Computed values

[HSE06] (001) AsMgPd₂ surface in Pnma, 11.2 Å film: calculated electronic band gap = 0.00 eV
[rev-vdW-DF2] Nb2SSeTe2 in P3m1, neutral Se-on-Te antisite (site 1 of 2), 24-atom cell (remark: doubtful: the cells may differ in a second way, such as a distortion that only some of them made, so their differences needn't come from the stated change): DOS near EF (about ±0.4 eV) = 0.691 states/eV per atom
[HSE12] Hf₂In₅, slab cut parallel to the (100) plane, about 10 Å thick: calculated electronic band gap = 0.00 eV
[HISS] (11-20) Na₂O₆TeTi surface in R-3, 5.4 Å film: IP = 7.80 eV
[PBEsol] Ru₃Si₂W in P4/mmm: bulk modulus K = 301 GPa
[PBEsol] ZrMoSi4C6 in Pmm2, neutral Si vacancy (site 2 of 4), 48-atom cell, from the pure elements: formation energy = 5.73 eV
[r2SCAN] Ca₅InSi₂ in Fmmm, In_{Si}× center, 32-atom cell (remark: doubtful: the average over energy may be far from the value at the Fermi level itself, and can even change the other way): DOS near EF (about ±0.4 eV) = 0.585 states/eV per atom
[HISS] (11-20) AlLuMgO₄ surface in R3m, 8.4 Å film: CBM depth below vacuum = 1.38 eV
[HSE06] Sc₄Y in C2/m, Sc_{Y}× center, 30-atom cell: DOS near EF (about ±0.4 eV) = 1.443 states/eV per atom
[r2SCAN] GaNi₂Si in P4/mmm: lattice parameter a = 2.787 angstrom, lattice parameter c = 5.870 angstrom, density = 7.837 g/cc, avg. NN distance rNN = 2.411 angstrom, minimum nearest-neighbour distance = 2.360 angstrom
[MACE-MPA-0 (machine-learned potential)] Co₆NbTi in Fm-3m, V_{Co}× center, 32-atom cell, from the pure elements: formation energy = 1.79 eV
[HISS] (100) Br₅K₂Sb surface in C2, 11.8 Å film: CBM depth below vacuum = 3.53 eV
[r2SCAN] A15 SiW₃: ΔEf = -0.05 eV atom⁻¹
[SCAN+rVV10] (100) ordered Cd₀.₆Zn₀.₄Se₀.₄Te₀.₆ surface in Imm2, 8.7 Å film: CBM depth below vacuum = 3.90 eV
[HSE06] Au₆La in C2/c, V_{Au}× center (site 1 of 3), 28-atom cell: DOS near EF (about ±0.4 eV) = 0.318 states/eV per atom
[PBEsol] (100) Cu₂HfS₃ surface in P2₁/m, 18.1 Å film: γ_surf = 0.34 J m-2